Crystal & Space group & Functional & Result \\
\hline
Li4Ti3V3Sb2O16 & P1 & r2SCAN+U & volume 11 A^3/atom \\
Ta3VRu2 & Cmmm & DFT (r2SCAN) & interband imaginary permittivity ε″ at 0.5 eV 74; interband imaginary permittivity ε″ at 0.75 eV 56; interband imaginary permittivity ε″ at 1 eV 51; interband imaginary permittivity ε″ at 1.25 eV 46; interband imaginary permittivity ε″ at 1.5 eV 43; interband imaginary permittivity ε″ at 2 eV 33 \\
La3RhIr & C2/m & DFT (r2SCAN) & Drude plasma frequency 2.48 eV; rms electron group velocity at EF 3.40 ×10⁵ m/s; λ × ρ0 28.9 ×10⁻¹⁶ Ω m²; minimum unscreened plasma frequency 2.11 eV; ħω_p (max) 2.78 eV; resistivity–mean free path product along the best axis 23.7 ×10⁻¹⁶ Ω m² \\
MgCu2Zn4 & I4/mmm & DFT (r2SCAN) & color coordinate L* 88; CIE a* 3; b* coordinate in CIELAB colour space 3; C* value in CIELAB color space 4 \\
RbAg2HfF8 & C2/m & DFT (r2SCAN) & volume 18 A^3/atom \\
ordered Mg0.5Zn0.5Pt & I4/mmm & DFT (r2SCAN) & R at λ = 450 nm 54 %; R at λ = 550 nm 58 %; R at λ = 633 nm 61 %; R at λ = 650 nm 61 % \\
BiSbTe2 & P3m1 & r2SCAN+rVV10 & stiffness coefficient c11 60.4 GPa; stiffness coefficient c12 23.6 GPa; stiffness coefficient c13 17.7 GPa; stiffness coefficient c33 35.0 GPa; stiffness coefficient c44 15.4 GPa; stiffness coefficient c14 1.3 GPa \\
Sr2Pt7ZnP3 & I-4m2 & DFT (r2SCAN) & density of states at the Fermi level 0.41 per eV per atom \\